First-principles data

compound	space group	system	theory	result
MgRh2In	Fm-3m	-	N12	computed band-gap energy 0.00 eV
ScZrTi2Sb2	I4mm	-	HSE	DOS within ~0.2 eV of EF 0.568 states/eV per atom; Voigt–Reuss–Hill shear modulus 61.00 GPa; E_VRH 155.3 GPa; elastic modulus C11 160.2 GPa; elastic modulus C12 91.72 GPa; elastic modulus C13 80.25 GPa
TaVSn	Imma, no. 74	lattice fixed to that of TaVGa	HSE	DOS within ~0.2 eV of EF 0.368 states/eV per atom
BaSrO8	C2	-	r2SCAN+D3(BJ)-ATM	enthalpy of formation -1.13 eV per atom